Calculated properties

HfTaAl2 (Cmmm)
functional: SevenNet-0 (machine-learned potential)
remark: doubtful: it relaxed to a cell whose proportions differ from the given one's by over 8%
compression modulus: 133 GPa

Ta$_{3}$Mo$_{5}$ (P-4m2, no. 115)
functional: PET-OMAD-S (machine-learned potential)
minimum optical phonon frequency ω$_{min}$ at the Γ point (imaginary modes negative): 117.1 cm⁻¹